BeSe$_{2}$Zn in I$\bar{4}$2d, tetragonal
functional: r2SCAN
ΔE (α-NaFeO$_{2}$ type − this phase): 472 meV atom⁻¹

chalcopyrite CuSe$_{2}$Tl
functional: r2SCAN
ΔE (α-NaFeO$_{2}$ type − this phase): 111 meV atom⁻¹

chalcopyrite As$_{2}$CdGe in I$\bar{4}$2d, tetragonal
functional: r2SCAN+rVV10
ΔE (α-NaFeO$_{2}$ type − this phase): 206 meV atom⁻¹